Calculated properties

r²SCAN run on ScIn2LaO6 (P1) finished: mixing enthalpy with respect to R-3 In3ScO6 and R-3 La3ScO6 = 39.85 meV per atom
r²SCAN50 run on Sc2In3La3O12 (R3) (remark: doubtful: it includes the strain energy of another functional's geometry) finished: mixing enthalpy with respect to R-3 In3ScO6 and R-3 La3ScO6 = 56.08 meV per atom